DFT results

HSE06 gives La on Hf's site next to a vacancy of O in monoclinic HfO2 (P21/c) (on the O site with 3 Hf neighbours at a mean 2.08 Å, net spin 1 μB at charge +2 and 0 μB at charge +1) a configuration coordinate displacement ΔQ for the +2/+1 transition of 3.50 amu^½ Å and a largest atomic displacement between the +2 and +1 charge states of 0.29 Å.
DD-r²SCAN predicts that Sb(N) in beta-Si₃N₄ (on the N site with 3 Si neighbours at a mean 1.74 Å, net spin 0 μB at charge 0 and 1 μB at charge -1) (remark: it has rearranged away from the named sites; one charge is never the lowest (negative U)) has a configuration coordinate displacement ΔQ for the 0/-1 transition of 2.44 amu^½ Å and a largest atomic displacement between the 0 and -1 charge states of 0.27 Å.
HISS predicts that the V(Si)-V(Si) associate in 4H-SiC (on the quasi-cubic site of Si and the quasi-cubic site of Si, net spin 3 μB at charge -1 and 4 μB at charge -2) (remark: the same atoms are lower as another defect; the spin is unsure; the pair isn't bound at some charges) has a configuration coordinate displacement ΔQ for the -1/-2 transition of 3.59 amu^½ Å and a largest atomic displacement between the -1 and -2 charge states of 0.49 Å.
HSE06 predicts that As(O) in α-quartz SiO₂ (net spin 1 μB at charge +2 and 0 μB at charge +1, in a metastable form at charge +1) (remark: it has rearranged away from the named sites; a lower state was found) has a configuration coordinate displacement ΔQ for the +2/+1 transition of 2.16 amu^½ Å and a largest atomic displacement between the +2 and +1 charge states of 0.14 Å.
r2SCAN predicts that interstitial C in α-Al2O3 (R-3c) (net spin 1 μB at charge +1 and 0 μB at charge 0, in a metastable form at charge 0) (remark: one charge is never the lowest (negative U)) has a configuration coordinate displacement ΔQ for the +1/0 transition of 5.05 amu^½ Å and a largest atomic displacement between the +1 and 0 charge states of 0.98 Å.
HISS gives Irᵢ in Si (net spin 0 μB at charge +1 and 1 μB at charge 0) (remark: the spin is unsure) a configuration coordinate displacement ΔQ for the +1/0 transition of 2.17 amu^½ Å and a largest atomic displacement between the +1 and 0 charge states of 0.12 Å.
HSE06 gives Li on Ga's site in wurtzite GaN (P63mc) (net spin 1 μB at charge -1 and 0 μB at charge -2) a configuration coordinate displacement ΔQ for the -1/-2 transition of 1.80 amu^½ Å and a largest atomic displacement between the -1 and -2 charge states of 0.24 Å.